DFT results

Formula & Symmetry & System & Method & Result \\
\hline
In$_5$Al$_2$Sb$_7$ & Cm & B substituting for Al (B$_\text{Al}$) (site 1 of 2), 1 in every 6 substituted & MACE-MPA-0 (machine-learned potential) & substitution energy 2.1 eV \\
SnGe$_3$Si$_3$ & R3m & - & HSE06 & calculated widest gap near the Fermi level 0.510 eV; calculated gap between filled and empty levels 0.510 eV \\